{"compound": "BeLi2F4", "space_group": "No. 63", "method": "r²SCAN", "electronic permittivity": 1.62}
{"compound": "Sn4In3P3S4", "space_group": "No. 1", "method": "r²SCAN", "electronic permittivity": 11.40, "lowest optical vibration at Γ [cm⁻¹]": 23, "highest vibration at Γ, with the longitudinal shift [cm⁻¹]": 339}